* AlN, B-Li pair (BAl–LiAl), charge -1, spin 1/2, about C1 symmetry, nucleus: Al with 4 N at 1.87 to 1.95 Å, 1.95 Å from the atom with the most spin: DD-PBE0 on HSE06 geometries (remark: the isotropic part lacks core polarization) ²⁷Al Fermi contact coupling A_iso -26.0 MHz, ²⁷Al anisotropic hyperfine constant b (A∥ = a + 2b) 0.82 MHz
* α-Al2O3 (R-3c), Ca on Al's site next to Zn on Al's site, charge -1, spin 1/2, about C1 symmetry, nucleus: Al with 6 O at 1.82 to 1.97 Å, 1.97 Å from the atom with the most spin: DD-PBE0 on HSE06 geometries (remark: the isotropic part lacks core polarization) ²⁷Al Fermi contact coupling A_iso -17.3 MHz, ²⁷Al anisotropic hyperfine constant b (A∥ = a + 2b) 0.49 MHz